First-principles data

[HSE06 ΔSCF on r²SCAN+rVV10 geometries] Ge(100)-(2×1) with the dangling bond of every dimer atom saturated by one H, O atom (in Cl2MoO2; bonded to Mo) of reacted MoO2Cl2 (inserted into a surface Ge-Ge bond), adsorbed at an areal density of 0.78/nm² (remark: not checked against measurements; other products may be lower; less sure, as electrons probably drifted into a level that the hole pulls down): O 1s core-level shift (CLS) from the line of O bound to Mo in gas-phase MoO2Cl2 = -2.91 eV
[r²SCAN+rVV10] polar orthorhombic (Pca21) Hf0.5Zr0.5O2 with Si on 6.25% of the cation sites and Ce on 6.25% of the cation sites, stress-free, one quasi-random Hf14Zr14Si2Ce2O64 cell, uniform polarization reversal through the tetragonal structure (remark: not checked against measurements; the tetragonal structure is distorted; the reversed state isn't stable): barrier height to the tetragonal (t) phase = 9.2 meV per formula unit
[HSE06 (partly with r²SCAN force constants) + T-matrix and Boltzmann transport] ZnInGaO4 (space group R3m), interstitial Al, ordered model, charge +3, no free-carrier scattering, 1e20 defects/cm³ (remark: the same calculation in r2SCAN missed its lab check on dopants that give free carriers; the defect's scattering is probably a little low; the real, disordered material conducts heat much less well): average phonon-defect relaxation rate 1/τ at 0.5 THz, force-constant change only = 0.13 ns⁻¹, average phonon-defect relaxation rate 1/τ at 1 THz, force-constant change only = 2.6 ns⁻¹, average phonon-defect relaxation rate 1/τ at 1.5 THz, force-constant change only = 66 ns⁻¹, average phonon-defect relaxation rate 1/τ at 2 THz, force-constant change only = 95 ns⁻¹, average phonon-defect relaxation rate 1/τ at 3 THz, force-constant change only = 110 ns⁻¹, average phonon-defect relaxation rate 1/τ at 4 THz, force-constant change only = 150 ns⁻¹
[HSE06 on r²SCAN geometries] amorphous In-Ga-O with In:Ga = 1:1, Ga atom (bonded to 5 O; 3.55 Å from the defect) at an O vacancy (charge +2; the missing O was bonded to 2 In and 1 Ga; nearest metals In at 1.9 Å, In at 2.3 Å, Ga at 2.6 Å, Ga at 3.1 Å and In at 3.2 Å) (remark: such values missed their lab check; a learned potential made the glass): NQCC C_Q for Ga-71 = -20.0 MHz